Simulation summary

C₁₀H₁₄O₄Pt (P1̄, no. 2), at 3 GPa by MVS -> mean electron mass 1.72 m_e
SrCa₂WN₄ (Pmn2₁, no. 31) by DFT-PBEsol -> mean electron mass 0.77 m_e
SrZrN₂ (I4̄2d, no. 122), at 6 GPa by r2SCAN-L -> mean electron mass 0.74 m_e
LiNCO (R-3) by rev-vdW-DF2 (remark: doubtful) -> mean electron mass 3.79 m_e
CaB2S4 (I4/m) by mBEEF (remark: doubtful) -> mean electron mass 1.81 m_e
Al₂B₂N₃As (Imm2, no. 44) by DFT (r2SCAN) -> mean electron mass 0.50 m_e
B2 cesium bromide, -2.4% biaxial strain in the (110) plane by EV93 -> mean electron mass 0.38 m_e
C₉H₅N (P1̄, no. 2) by vdW-DF-cx (remark: doubtful) -> mean electron mass 2.34 m_e
Ba₂SrSn₂O₇ (I4/mmm, no. 139) by BLYP+D3 -> mean electron mass 0.35 m_e
h-BN (P63/mmc), -1.2% uniaxial strain along [1-100] by rev-vdW-DF2 -> mean electron mass 0.52 m_e
NaYbO₂ (R3̄m, no. 166) by DFT-PBEsol -> mean electron mass 0.38 m_e
Ba₃Ga₂O₆ (I4/mmm, no. 139), at 20 GPa by SCAN -> mean electron mass 0.48 m_e
PbSrTi₂O₆ (P4/mmm, no. 123) by optB88-vdW (remark: doubtful) -> mean electron mass 0.62 m_e
Cs₂TlBr₃ (Immm, no. 71) by DFT-PBEsol (remark: doubtful) -> mean electron mass 0.64 m_e
SnPt2Se6 (C2/m), +1% uniaxial strain along [010] by r2SCAN+rVV10 -> mean electron mass 0.41 m_e
monoclinic indium germanate by mBJ -> mean electron mass 0.35 m_e
antimony pentachloride (P6₃/mmc, no. 194) by HSE06+D3 -> mean electron mass 0.53 m_e
Ag₃NbSeTe₃ (R3m, no. 160) by DFT-PBEsol -> mean electron mass 1.02 m_e
In2GaB2N5 (R3m) by DFT-PBEsol -> mean electron mass 0.15 m_e
ordered CsPbI₀.₇₅Cl₂.₂₅ (Pm, no. 6), +2% biaxial strain in the (100) plane by DFT (r2SCAN) -> mean electron mass 0.88 m_e
ordered ZnSn₀.₅Si₀.₅O₃ (R3, no. 146) by vdW-DF -> mean electron mass 0.22 m_e
Sc3CuSnSe7 (P63) by DFT (r2SCAN) -> mean electron mass 0.39 m_e
monoclinic gallium(III) sulfide, +2.25% shear strain between [001] and [010] by GLLB-SC -> mean electron mass 0.30 m_e
Zn2B2SiO7 (P-421m) by SCAN -> mean electron mass 0.42 m_e